1. CaPPd2Si in #107: PET-OMat-S (machine-learned potential) formation energy -0.85 eV/atom